DFT results

Rh3CuH2 in R-3m by r²SCAN (remark: the magnetic order is undecided) -> net magnetization 0.00 μB/atom
Fe3GaC in R-3m by r²SCAN -> ΔE_f 0.03 eV per atom
ordered Na1.5Li2.5SiO4 in I41 by r²SCAN -> static dielectric constant 8.0
CaPdBr6 in R-3 by r²SCAN+rVV10 -> ΔE_f -0.96 eV per atom
PbBi2Po2Te2 in R-3m by r²SCAN+rVV10 -> static dielectric constant 115.4
Sc4MgCo6Ge6 in Im-3m by r²SCAN -> theoretical band gap E_g 0.00 eV
Ba2N3 in P-1 by r²SCAN+rVV10 -> average volume per atom 22.5 A^3/atom
BaZn2N2 in P-3m1, temperature: 300, grain: 50 by Boltzmann equation in PET-MAD (on a structure that the potential relaxed and DFT didn't) -> Λ at κ_cum/κ_L = 0.5 (MLP-based phonon BTE, 300 K) 22.4 nm, κ_l,avg (grain size 50 nm, 300 K, MLIP-BTE) 2.4 W m-1 K-1
SrMg2Ir2 in I4/mmm by r²SCAN -> net magnetization 0.00 μB/atom
HgF2 in Fm-3m by r²SCAN+D4 -> mass per unit volume 9.35 g/cm^3, decomposition energy (negative if stable) -223 meV atom⁻¹
Li2Lu5H2Te6 in P-3m1, wavelength: 633, thickness: 10 by r²SCAN, for the best-conducting or the mean polarisation (remark: above a zero of ε1 at 0.79 eV that is too damped to count) -> lowest plasmon energy for the most conductive or the average polarisation 16.72 eV
potassium iodate (KIO3) in P-421c by r²SCAN -> mass per unit volume 3.98 g/cm^3, decomposition energy (negative if stable) -92 meV atom⁻¹, cohesive energy (E_coh) 3.12 eV per atom; vs expt.: KIO3 (P1): density 3930 kg/m³, or 3.93 g/cm³ (305 K)
Zn2SeIBr in C222 by HSE06+D3 -> theoretical band gap E_g 3.33 eV
BeHfF6 in R-3 by rev-vdW-DF2 -> average volume per atom 12.1 A^3/atom
Na5CuO2S in P4/mmm by HSE06 -> theoretical lowest direct bandgap 3.41 eV
CsBr2F in P4/mmm by r²SCAN+rVV10 with independent particles and HSE06's gap -> electronic contribution to the relative permittivity at the independent-particle level 3.44, variation of the optical absorption onset with polarisation 1.07 eV, theoretical maximum solar cell efficiency for a film 500 nm thick 0.2 %, absorption coefficient at 589 nm 0.00 per μm
Cu2HgSiTe4 in P-42m by r²SCAN+rVV10 -> net magnetization 0.00 μB/atom
Li(NH3)I in Cmc21 by HSE06 with spin-orbit coupling -> HSE06+SOC band gap indirectness (E_dir − E_g) 0.00 eV, overall uniaxial spin fraction at the valence band maximum in HSE06 100 %, ΔE_valley (VBM, HSE06) 0.000 meV
InGaSe3 in P61 by r²SCAN -> net magnetization 0.00 μB/atom
KLi2Sb in Fm-3m by HSE06 -> theoretical lowest direct bandgap 2.38 eV, mass per unit volume 3.13 g/cm^3, decomposition energy (negative if stable) 78 meV atom⁻¹
KRhGe in P4/nmm by optB88-vdW -> net magnetization 0.00 μB/atom
C14 VBe2 in P63/mmc by r²SCAN, from the optical spectrum -> free-carrier plasma energy 2.88 eV
cesium uranate (Cs2UO4) in I4/mmm, temperature: 300 by Boltzmann equation in PET-OMat, on a structure that the potential relaxed and DFT didn't -> wave-like tunneling fraction of κ_L at 300 K from the Boltzmann transport equation with a machine learning potential 6 %, fractional four-phonon scattering rate Γ_4/Γ_tot of heat-carrying phonons at 300 K from the Boltzmann transport equation (BTE) using an ML interatomic potential 11 %, Λ at κ_cum/κ_L = 0.5 (MLP-based phonon BTE, 300 K) 10.3 nm
potassium gallium hydride (KGaH4) in Pnma by r²SCAN -> absolute Raman efficiency of the dominant line in the 1800–2800 cm⁻¹ window 407.1 10⁻⁹ per cm and steradian